DFT results

Calculations on a Ga atom (bonded to 5 O; 3.47 Å from the defect) at an O vacancy holding two H (charge +2; as one H on metal and a hydroxyl; the missing O was bonded to 2 In, 1 Ga and 1 Zn; nearest metals Ga at 1.9 Å, Zn at 2.1 Å, In at 2.3 Å, In at 2.5 Å and Zn at 3.3 Å) in a-InGaZnO4 model prepared by cooling at 3 K/ps with r²SCAN (remark: such values missed their lab check; a learned potential made the glass) yield a quadrupole coupling C_Q of ⁷¹Ga of 12.9 MHz and a field-gradient asymmetry η of 0.41.